| Crystal | Symmetry | Functional | Result |
|---|---|---|---|
| MgScS2 | R-3m | r²SCAN | interband ε2 (0.5 eV) 3.8; interband ε2 (0.75 eV) 1.8; interband ε2 (1 eV) 1.2; interband ε2 (1.25 eV) 1.2; interband ε2 (1.5 eV) 1.2; interband ε2 (2 eV) 0.97 |
| HfNiPdZn | F-43m | r²SCAN | interband ε2 (3 eV) 9.9; interband ε2 (5 eV) 12 |
| ScRh2Zn | P4/mmm | r²SCAN | interband ε2 (3 eV) 11; interband ε2 (5 eV) 13 |
| Y4Rh2Ga | R-3m | r²SCAN | interband ε2 (3 eV) 10; interband ε2 (5 eV) 11 |
| Sr2TmReO6 | Fm-3m | r²SCAN | interband ε2 (3 eV) 0.01; interband ε2 (5 eV) 4.9 |
| LaRh3GaB | Cmcm | r²SCAN | interband ε2 (3 eV) 13; interband ε2 (5 eV) 6.7 |
| LaGaBi2 | P4/mmm | r²SCAN+rVV10 | interband ε2 (3 eV) 14; interband ε2 (5 eV) 6.6 |
| Y6Ir5Ag | Immm | r²SCAN | interband ε2 (0.5 eV) 112; interband ε2 (0.75 eV) 66; interband ε2 (1 eV) 41; interband ε2 (1.25 eV) 25; interband ε2 (1.5 eV) 16; interband ε2 (2 eV) 10 |
| Cu2PSe4 | I-42m | r²SCAN | interband ε2 (0.5 eV) 13; interband ε2 (0.75 eV) 3.5; interband ε2 (1 eV) 4.9; interband ε2 (1.25 eV) 2.2; interband ε2 (1.5 eV) 1.5; interband ε2 (2 eV) 3.5 |
| TaNb2S6 | C2/m | r²SCAN+rVV10 | interband ε2 (0.5 eV) 9.7; interband ε2 (0.75 eV) 7.0; interband ε2 (1 eV) 25; interband ε2 (1.25 eV) 14; interband ε2 (1.5 eV) 14; interband ε2 (2 eV) 6.4 |
| Mg2Pd6BAs | P-1 | r²SCAN | interband ε2 (3 eV) 11; interband ε2 (5 eV) 5.3 |
| Y3RhIn3Ge2 | P-62m | r²SCAN | interband ε2 (0.5 eV) 18; interband ε2 (0.75 eV) 6.3; interband ε2 (1 eV) 10; interband ε2 (1.25 eV) 19; interband ε2 (1.5 eV) 22; interband ε2 (2 eV) 21 |